compound, space group, functional, result
Cs2PbNb6Br18, R-3, r²SCAN+rVV10, occupation n_5p per Cs atom 6.0; occupied Cs 5p band centre relative to the VBM -8.36 eV; occupation n_6s per Pb atom 2.0; occupied Pb 6s band centre relative to the VBM -7.42 eV; occupation n_6p per Pb atom 1.4; occupation n_4d per Nb atom 4.0
ZrTi2Bi, No. 63, DFT-r2SCAN, size of the Bi NMR quadrupolar coupling CQ 62.7 MHz; highest zero-field quadrupole resonance frequency of the Bi nuclei 10.4 MHz